DFT results

When the reaction MoCl5 → MoCl4* + Cl* at a full inhibitor layer of methanethiol (bound by MeSH → CH3S* + ½ H2; 7.8 per nm²) on bare (110) face of molybdenum (1.54 nm² surface unit cell, gas-phase pressure of 10 Pa) is calculated with transition-state theory on rev-vdW-DF2//r²SCAN+rVV10 (remark: not checked against measurements; a product has no bond to the surface, and might desorb; an unconfirmed saddle; each molecule is taken to wait as the bound ion; the adsorbed precursor is ionized, so this holds only at about one per cell; the product can fall back, so it assumes a further step that takes 1 s; with estimated vibrations), the log10 of the site-normalized net reaction rate in s⁻¹ at 250 °C, with competing channels neglected is -11.8, the log10 of the site-normalized net reaction rate in s⁻¹ at 400 °C, with competing channels neglected is -9.5 and the log10 of the site-normalized net reaction rate in s⁻¹ at 550 °C, with competing channels neglected is -9.1.
We ran transition-state theory on rev-vdW-DF2//r²SCAN+rVV10 on the reaction Mo(cht)(CO)3 → Mo(cht)(CO)2* + CO (Mo(cht)(CO)3 = tricarbonyl(cycloheptatriene)molybdenum) at a full inhibitor layer of trimethoxy(propyl)silane (bound by Si(nPr)(OMe)3 + H* → SiC5H13O2* + CH4O; 2.8 per nm²), less one molecule per cell, on a-SiO2 with a surface OH coverage of 4.1 per nm² (1.45 nm² surface unit cell, gas-phase pressure of 10 Pa) (remark: not checked against measurements; from a constrained structure, not a true saddle; one patch of a glass that a learned potential made; the slab has a lower form; with estimated vibrations) and found that its log10 of the site-normalized net reaction rate in s⁻¹ at 150 °C, with competing channels neglected is -10.4, its log10 of the site-normalized net reaction rate in s⁻¹ at 250 °C, with competing channels neglected is -8.6 and its log10 of the site-normalized net reaction rate in s⁻¹ at 350 °C, with competing channels neglected is -7.4.
We ran transition-state theory on rev-vdW-DF2//r²SCAN+rVV10 on the reaction Hf(MeCp)2Me2 → C14H19Hf* + H* (by C-H scission; Hf(MeCp)2Me2 = dimethylbis(methylcyclopentadienyl)hafnium) at a full inhibitor layer of aniline (bound by aniline → C6H6N* + ½ H2; 2.0 per nm²), less one molecule per cell, on bare (110) face of tungsten (1.48 nm² surface unit cell, gas-phase pressure of 10 Pa) (remark: not checked against measurements; an unconfirmed saddle; with estimated vibrations) and found that its log10 of the site-normalized net reaction rate in s⁻¹ at 150 °C, with competing channels neglected is 4.1, its log10 of the site-normalized net reaction rate in s⁻¹ at 250 °C, with competing channels neglected is 4.1 and its log10 of the site-normalized net reaction rate in s⁻¹ at 350 °C, with competing channels neglected is 4.0.
When the reaction Ru(EtCp)2 → C14H17Ru* + H* (by C-H scission; Ru(EtCp)2 = bis(ethylcyclopentadienyl)ruthenium) at a full inhibitor layer of pivalic acid (bound by tBuCOOH → C5H9O2* + ½ H2; 3.4 per nm²) on bare (111) face of copper (1.48 nm² surface unit cell, gas-phase pressure of 10 Pa) is calculated with transition-state theory on optB88-vdW//r²SCAN+rVV10 (remark: not checked against measurements; an unconfirmed saddle; assumes that the H is carried off; the inhibitors move aside, over an unknown barrier; with estimated vibrations), the log10 of the site-normalized net reaction rate in s⁻¹ at 150 °C, with competing channels neglected is -19.0, the log10 of the site-normalized net reaction rate in s⁻¹ at 250 °C, with competing channels neglected is -15.5 and the log10 of the site-normalized net reaction rate in s⁻¹ at 350 °C, with competing channels neglected is -13.1.
We ran transition-state theory on r²SCAN+rVV10 on the reaction MoO2Cl2 → MoO2Cl* + Cl* at a full inhibitor layer of aniline (bound by aniline → C6H6N* + ½ H2; 2.0 per nm²), less one molecule per cell, on bare (0001) face of cobalt (1.47 nm² surface unit cell, gas-phase pressure of 10 Pa) (remark: not checked against measurements; from a constrained structure, not a true saddle; the product can fall back, so it assumes a further step that takes 1 s; with estimated vibrations) and found that its log10 of the site-normalized net reaction rate in s⁻¹ at 250 °C, with competing channels neglected is 1.6, its log10 of the site-normalized net reaction rate in s⁻¹ at 400 °C, with competing channels neglected is 1.3 and its log10 of the site-normalized net reaction rate in s⁻¹ at 550 °C, with competing channels neglected is 1.0.
When the reaction Mo(CO)6 → Mo(CO)5* + CO at a full inhibitor layer of benzenethiol (bound by PhSH + OH* → C6H5S* + H2O; 2.7 per nm²), less one molecule per cell, on a-Al2O3 with a surface OH coverage of 7.2 per nm² (1.11 nm² surface unit cell, gas-phase pressure of 10 Pa) is calculated with transition-state theory on rev-vdW-DF2//r²SCAN+rVV10 (remark: not checked against measurements; one patch of a glass that a learned potential made; the slab has a lower form; with estimated vibrations), the log10 of the site-normalized net reaction rate in s⁻¹ at 150 °C, with competing channels neglected is -13.6, the log10 of the site-normalized net reaction rate in s⁻¹ at 250 °C, with competing channels neglected is -11.1 and the log10 of the site-normalized net reaction rate in s⁻¹ at 350 °C, with competing channels neglected is -9.4.
We ran transition-state theory on optB88-vdW//r²SCAN+rVV10 on the reaction [C4H9S]* + Ru(chd)(CO)3 → [C4H9S]Ru(chd)(CO)2* + CO (Ru(chd)(CO)3 = tricarbonyl(1,3-cyclohexadiene)ruthenium) at a full inhibitor layer of butanethiol (bound by BuSH → C4H9S* + ½ H2; 5.7 per nm²) on bare (0001) face of ruthenium (1.57 nm² surface unit cell, gas-phase pressure of 10 Pa) (remark: not checked against measurements; from a constrained structure, not a true saddle; the final products' energy is unknown; with estimated vibrations) and found that its log10 of the site-normalized net reaction rate in s⁻¹ at 150 °C, with competing channels neglected is -72.9, its log10 of the site-normalized net reaction rate in s⁻¹ at 250 °C, with competing channels neglected is -59.8 and its log10 of the site-normalized net reaction rate in s⁻¹ at 350 °C, with competing channels neglected is -50.8.
When the reaction Hf(NEtMe)4 → HfC12H32N4(H)* (in which the surface's O-H bond parts, with what it took from the surface in brackets; Hf(NEtMe)4 = tetrakis(ethylmethylamido)hafnium) at a full inhibitor layer of butanethiol (bound by BuSH + OH* → C4H9S* + H2O; 3.3 per nm²) on a-HfO2 with a surface OH coverage of 6.7 per nm² (1.19 nm² surface unit cell, gas-phase pressure of 10 Pa) is calculated with transition-state theory on ωB97M-V//r²SCAN+rVV10 (remark: not checked against measurements; from a constrained structure, not a true saddle; one patch of a glass that a learned potential made; the product can fall back, so it assumes a further step that takes 1 s; the top may be a constrained point on the way into the layer; with estimated vibrations), the log10 of the site-normalized net reaction rate in s⁻¹ at 150 °C, with competing channels neglected is 0.3, the log10 of the site-normalized net reaction rate in s⁻¹ at 250 °C, with competing channels neglected is -2.6 and the log10 of the site-normalized net reaction rate in s⁻¹ at 350 °C, with competing channels neglected is -5.4.